ordered PtGe$_{0.5}$Si$_{0.5}$ (No. 26)
functional: r2SCAN meta-GGA
near-Fermi-level density of states (DOS, window half-width ≈ 0.4 eV): 0.235 states/eV per atom

Cr3Si-type Mo$_3$Si
functional: DFT (PBEsol)
near-Fermi-level density of states (DOS, window half-width ≈ 0.4 eV): 0.449 states/eV per atom

CuAl$_3$ (No. 221)
functional: r2SCAN meta-GGA
near-Fermi-level density of states (DOS, window half-width ≈ 0.4 eV): 0.337 states/eV per atom

TiTaW$_2$ (No. 164)
functional: DFT (PBEsol)
near-Fermi-level density of states (DOS, window half-width ≈ 0.4 eV): 0.995 states/eV per atom

3R-NbS$_2$ (No. 160), Cl substitutional on S (site 1 of 2), 4.17% Cl
functional: DFT (PBE)
remark: doubtful
near-Fermi-level density of states (DOS, window half-width ≈ 0.4 eV): 0.630 states/eV per atom

Cd3SSe2 (P-3m1)
functional: revPBE+D3(BJ)
remark: doubtful
near-Fermi-level density of states (DOS, window half-width ≈ 0.4 eV): 0.120 states/eV per atom

Pd$_5$Ni (No. 164)
functional: DFT (PBE)
near-Fermi-level density of states (DOS, window half-width ≈ 0.4 eV): 1.493 states/eV per atom
spin polarisation of the electronic states near the Fermi level: -37.73 %
largest atomic spin magnetic moment: 0.964 μB

ScSn$_2$ (No. 141), Hf substitutional on Sc, 25% Hf
functional: DFT-LDA
near-Fermi-level density of states (DOS, window half-width ≈ 0.4 eV): 0.452 states/eV per atom

HfTa$_2$C$_3$ (No. 164), Mn substitutional on Ta, 1 in 8
functional: DFT (PBE)
near-Fermi-level density of states (DOS, window half-width ≈ 0.4 eV): 0.293 states/eV per atom

ZnAl$_2$ (No. 71), Ge substitutional on Al, 1 in 18
functional: DFT-LDA
near-Fermi-level density of states (DOS, window half-width ≈ 0.4 eV): 0.337 states/eV per atom

SnSTe (No. 156), As substitutional on S (site 1 of 2), 1 in 8
functional: r²SCAN+rVV10
near-Fermi-level density of states (DOS, window half-width ≈ 0.4 eV): 0.344 states/eV per atom

Co$_3$NiSiGe (No. 6)
functional: DFT (PBEsol)
near-Fermi-level density of states (DOS, window half-width ≈ 0.4 eV): 0.916 states/eV per atom
spin polarisation of the electronic states near the Fermi level: -17.14 %
largest atomic spin magnetic moment: 0.515 μB
energy of mixing ΔE$_{mix}$ (reference states: Co$_3$NiGe$_2$ and Co$_3$NiSi$_2$, both in space group Pm): 6.966 meV atom⁻¹